| crystal | symmetry | case | functional | remark | result |
|---|---|---|---|---|---|
| Sn₂O₃ | #148 | - | rVV10 | - | hole effective mass m_h* harmonically averaged over directions 0.996 m_e |
| K₄Ca₄As₃P | #107 | - | r²SCAN | doubtful | hole effective mass m_h* harmonically averaged over directions 1.528 m_e |
| Ag2ZnSiO4 | I-4 | - | r²SCAN | - | hole effective mass m_h* harmonically averaged over directions 2.311 m_e |
| BiSbSeTe₂ | #160 | - | rev-vdW-DF2 | - | hole effective mass m_h* harmonically averaged over directions 0.135 m_e |
| ZrS₂ | #166 | isolated sheet, N = 3 layers | N12 | - | hole effective mass m_h* harmonically averaged over directions 0.290 m_e |
| Al₃GaN₃P | #6 | - | GGA-PBEsol | doubtful: the gap is so narrow that the bands may be inverted | hole effective mass m_h* harmonically averaged over directions 0.392 m_e |
| Pb₂CdS₃ | #63 | - | GGA-PBEsol | - | hole effective mass m_h* harmonically averaged over directions 0.415 m_e |
| Sn₃ZnO₄ | #38 | isolated sheet, N = 3 layers | BEEF-vdW | - | hole effective mass m_h* harmonically averaged over directions 0.904 m_e |
| Ga₂BN₂P | #44 | - | GGA-PBEsol | - | hole effective mass m_h* harmonically averaged over directions 0.343 m_e; polycrystalline shear modulus in the Voigt-Reuss-Hill approximation 110.3 GPa; aggregate Young's modulus Y (VRH) 273.4 GPa; Poisson's ratio ν_H in the Hill approximation 0.239; v_L (polycrystal) 8.008 km/s; speed of sound (shear waves, polycrystal) 4.689 km/s |
| Rb4NaAgLi2Te4 | I-42m | - | MGGAC | doubtful | hole effective mass m_h* harmonically averaged over directions 0.977 m_e |
| ScBi₂SbTe₆ | #6 | - | rVV10 | - | hole effective mass m_h* harmonically averaged over directions 0.172 m_e; polycrystalline shear modulus in the Voigt-Reuss-Hill approximation 18.08 GPa; aggregate Young's modulus Y (VRH) 45.57 GPa; Poisson's ratio ν_H in the Hill approximation 0.260 |
| Cd₃Zn₂Se₂Te₃ | #44 | - | r²SCAN | - | hole effective mass m_h* harmonically averaged over directions 0.239 m_e |
| Rb₂K₂Mg₄BiSb₃ | #107 | - | r²SCAN | doubtful | hole effective mass m_h* harmonically averaged over directions 0.518 m_e |
| Sr₂SbBr | #166 | - | GGA-PBEsol | - | hole effective mass m_h* harmonically averaged over directions 0.416 m_e; polycrystalline shear modulus in the Voigt-Reuss-Hill approximation 14.31 GPa; aggregate Young's modulus Y (VRH) 36.03 GPa; stiffness matrix element C11 49.68 GPa; stiffness matrix element C12 17.98 GPa |
| AlBiV₂O₈ | #2 | - | r²SCAN | doubtful | hole effective mass m_h* harmonically averaged over directions 1.513 m_e |
| Ag₂SiSe₃ | #36 | - | r²SCAN | - | hole effective mass m_h* harmonically averaged over directions 0.751 m_e |
| Ag₄MoWO₈ | #216 | - | r²SCAN | - | hole effective mass m_h* harmonically averaged over directions 2.402 m_e |
| Lu₂Zr₂O₇ | #12 | - | r²SCAN+D3(BJ)-ATM | - | hole effective mass m_h* harmonically averaged over directions 2.059 m_e |
| Al3PAs2 | P63mc | - | vdW-DF-cx | - | hole effective mass m_h* harmonically averaged over directions 0.328 m_e |
| LuScS₂Br₂ | #25 | isolated sheet, N = 2 layers | rVV10 | - | hole effective mass m_h* harmonically averaged over directions 0.452 m_e |
| La₂ScAlO₆ | #148 | - | r²SCAN | doubtful | hole effective mass m_h* harmonically averaged over directions 1.065 m_e |
| LuHOSe | #11 | - | GGA-PBEsol | doubtful | hole effective mass m_h* harmonically averaged over directions 0.715 m_e |
| ScAl₃Te₆ | #146 | - | SCAN+rVV10 | - | hole effective mass m_h* harmonically averaged over directions 0.324 m_e; formation energy referenced to the R3̄ phases of Sc₂Te₃ and Al₂Te₃ 29.18 meV atom⁻¹ |
| InAl₄AsSb₃P | #8 | - | r²SCAN+D3(BJ) | - | hole effective mass m_h* harmonically averaged over directions 0.298 m_e |
| BaSr₄Nb₄O₁₅ | #156 | - | N12 | doubtful | hole effective mass m_h* harmonically averaged over directions 1.687 m_e |
| Rb₂NaLiCu₂As₂ | #6 | - | DFT-LDA | - | hole effective mass m_h* harmonically averaged over directions 0.379 m_e |
| AgP₃O₈ | #12 | - | HISS | doubtful | hole effective mass m_h* harmonically averaged over directions 5.178 m_e |
| RbAgS₃ | #15 | - | r²SCAN+SOC | - | hole effective mass m_h* harmonically averaged over directions 2.491 m_e |
| Ac₄Cu₄O₄SeS₃ | #107 | - | GGA-PBEsol | - | hole effective mass m_h* harmonically averaged over directions 0.630 m_e; formation energy referenced to the P4/nmm phases of AcCuOS and AcCuOSe -0.120 meV atom⁻¹ |
| Cd₄HgSTe₄ | #160 | - | EV93 | - | hole effective mass m_h* harmonically averaged over directions 0.188 m_e |
| Sn₂PtS₄Se₂ | #8 | - | r²SCAN+D3(BJ) | doubtful | hole effective mass m_h* harmonically averaged over directions 0.673 m_e |
| CoS₂Cl₂ | #12 | - | r²SCAN+rVV10 | - | hole effective mass m_h* harmonically averaged over directions 1.017 m_e |